Computed values

With HSE06 on r²SCAN geometries, we obtain for an H atom (neighbours Zn at 1.61 Å (which has 3 O), Zn at 1.74 Å (4 O), Zn at 1.88 Å (4 O); nearest O at 2.17 and 2.47 Å) at interstitial H (charge 0; as H on metal; nearest metals Zn at 1.6 Å, Zn at 1.7 Å, Zn at 1.9 Å, Zn at 3.2 Å and Zn at 3.2 Å) in a-In–Ga–Zn–O with cation ratio In:Ga:Zn = 2:1:3 (remark: a learned potential made the glass; the structure isn't a minimum in HSE06; this form is never the stable one in HSE06) a s-channel spin population in the atom's projector augmented-wave sphere of 0.146 electrons. With LAK with a full core hole on r²SCAN geometries, we obtain for an O atom (neighbours Ga at 1.78 Å (which has 3 O), Zn at 1.96 Å (4 O), Zn at 2.02 Å (4 O); 3.41 Å from the defect) at an O vacancy (charge +2; the missing O was bonded to 1 In, 1 Ga and 2 Zn; nearest metals Zn at 2.4 Å, In at 2.5 Å, Zn at 2.7 Å, Zn at 2.9 Å and Ga at 3.0 Å) in a-In–Ga–Zn–O with cation ratio In:Ga:Zn = 1:1:2 (spectral broadening 1 eV, measured ZnO peak used as the energy calibration standard) (remark: such values missed their lab check; a learned potential made the glass; includes a lasting rearrangement of the glass) an O K-edge XANES onset energy at σ = 0.25 Mb of 531.00 eV, a spectral centroid Ec of the oxygen K-edge absorption in the range 528 to 548 eV of 538.36 eV, a photon energy of the 1st of 3 absorption maxima at the oxygen K edge of 532.7 eV, an O K-edge NEXAFS peak energy (2nd peak out of 3) of 536.7 eV and an O K-edge XAS peak energy E_peak (3rd of 3) of 538.8 eV. Calculations on H2O adsorbed on a full inhibitor layer of butylphosphonic acid (bound by BuPO3H2 + OH* → PC4H10O3* + H2O; 3.4 per nm²) on amorphous SiO2 with 4.1 OH per nm² (1.45 nm² cell) with ωB97M-V//r²SCAN+rVV10 (remark: r2SCAN+rVV10 missed its lab check on layers' densities and losses; one patch of a glass that a learned potential made; the slab has a lower form) yield a molecular adsorption energy (negative if bound) of -0.81 eV. With r²SCAN+rVV10, we obtain for a supported Pd_2 cluster on bare m-HfO2(-111) (most stable flat-lying geometry) a smallest Pd-Pd separation within the cluster of 2.65 Å, a shortest interatomic distance to O in the surface of 2.19 Å, a net Bader charge of the cluster of -0.03 e, a cluster-projected net spin moment, Hirshfeld scheme of 0.0 Bohr magnetons and a cluster adhesion energy referenced to the unrelaxed gas-phase cluster in its supported shape (positive means bound) of 3.67 eV. With r²SCAN+rVV10, we obtain for single vanadium adatom on suspended monolayer MoTe2 (1H polytype) without defects (in the ground-state configuration) a distance from the sheet's mid-plane of 0.00 Å, a V Bader charge of 0.92 e, a Hirshfeld atomic spin moment, V of 0.45 Bohr magnetons, a total spin magnetic moment of 1 Bohr magnetons, a d_min(V–Mo) of 2.43 Å and a d_min(V–Te) of 2.70 Å. Calculations on hcp Ru(0001) with an ordered adlayer of one O atom per primitive surface cell (1×1 lateral periodicity) with r²SCAN + Boltzmann transport (remark: this method missed its lab check; the layer's order was imposed; the layer has no moiré or disorder to scatter from) yield a diffusivity of surface scattering, 1 - p (0 if perfectly specular) of 0.031 and a surface-scattering contribution to the resistivity–thickness product per surface, thick-film limit of 0.22 μΩ cm nm. Calculations on the reaction MoH(Cp)* → Mo(Cp)* + H* on Mo(321) with harmonic transition-state theory on r²SCAN+rVV10//rev-vdW-DF2 (remark: the same calculation in rev-vdW-DF2 missed its lab check on barriers) yield a base-10 logarithm of the forward reaction rate constant in s⁻¹ at 200 °C of 11.9, a base-10 logarithm of the forward reaction rate constant in s⁻¹ at 300 °C of 12.2, a base-10 logarithm of the forward reaction rate constant in s⁻¹ at 400 °C of 12.4 and a log10(k_rev/s⁻¹) at 300 °C, per site at unit coverages of 11.3. Calculations on the reaction AlMe3 → AlMe2* + Me* (AlMe3 = trimethylaluminium) at a full inhibitor layer of aniline (bound by aniline + OH* → C6H6N* + H2O; 4.5 per nm²), less one molecule per cell, on a-Al2O3 (7.2 OH/nm²) (simulation cell cross-section 1.11 nm²) with ωB97M-V//r²SCAN+rVV10 (remark: not checked against measurements; one patch of a glass that a learned potential made; the slab has a lower form) yield a ΔE‡ relative to the separated reactants of -0.72 eV, an activation energy Ea referenced to the adsorbed state of 0.38 eV, a shift of the transition-state energy by the inhibitor, inhibited less uninhibited surface, each at its best site of 0.56 eV and a reaction energy before product desorption, relative to the separated reactants of -1.44 eV. Calculations on Pca2₁ HfO2 with 6.25% Te on the cation sites (zero stress, single Hf30Te2O64 SQS, homogeneous polarization switching via the tetragonal phase) with HSE06 on r²SCAN+rVV10 geometries (remark: not checked against measurements; the tetragonal structure is distorted) yield a ferroelectric switching barrier of 94.7 meV per formula unit. Calculations on gaseous SnH(PMe3) (name: hydrido(trimethylphosphine)tin) with ωB97M-V//ωB97X-D3(BJ) (remark: not checked against measurements) yield an adiabatic ionization energy (AIE) of 5.85 eV. With ωB97M-V//ωB97X-D3(BJ), we obtain for gaseous NbO2 (name: niobium dioxide) a Nb 5s weight in the hole orbital created by vertical ionization of 46 %, a Nb 4d weight in the hole orbital created by vertical ionization of 37 %, an O 2p weight in the hole orbital created by vertical ionization of 9 %, a hole-orbital weight outside the occupied free-atom shells (vertical ionization) of 8 % and a r_rms (ionized orbital, vertical ionization) of 1.7 Å. With PBEsol on r²SCAN+rVV10 geometries, we obtain for perovskite SrZrO3 with 6 Sr replaced by Ca in a supercell of 8 formula units (single SQS cell, stress σ = 0, SG P21/m, pseudocubic setting with a ≤ b ≤ c) (remark: not checked against measurements) a mean Born effective charge Z*aa of Zr of 5.80 e, a site-averaged b-axis Born effective charge of zirconium of 5.82 e, an average Born effective charge of Zr along the c axis of 5.90 e, a mean Born effective charge Z*aa of O of -2.72 e, a site-averaged b-axis Born effective charge of oxygen of -2.76 e and an average Born effective charge of O along the c axis of -2.79 e. Calculations on the reaction SiH(SiH3)F-SiH3 + OH⁻ (Si-Si cleavage, aqueous, Si cluster model) (3 extra explicit H2O, [etchant] = 1 M, associative pathway) with r²SCAN-D4/SMD//B3LYP-D4 (remark: this method missed its lab check; the change with temperature is unreliable; rough, as its top isn't a saddle) yield a common logarithm of the transition-state theory (TST) rate per bond per second in 1 molar etchant at 80 °C of 6.4. With ωB97M(2)//PBE0-D3(BJ), we obtain for the gas-phase reaction HfCp(NMe2)3 → HfCpH(NMe2)2 + MeN=CH2 (remark: not checked against measurements) a reaction enthalpy at 298 K of 182.2 kJ mol⁻¹. Calculations on the gas-phase dissociation SiCl3(dmae) → SiCl3 + dmae (dmae: 2-dimethylaminoethoxo) with ωB97M-V//ωB97X-D3(BJ) (remark: not checked against measurements) yield a bond dissociation energy at 0 K of 5.13 eV. Calculations on Ti on Mg's site in MgO in Fm-3m (charge +2, atom: O with 1 Ti at 1.99 Å and 5 Mg at 2.15 to 2.27 Å, 2.0 Å from the defect) with PBEsol ΔSCF on r²SCAN geometries (remark: such values missed their lab check) yield an O 1s BE shift vs. pristine crystal of 1.31 eV.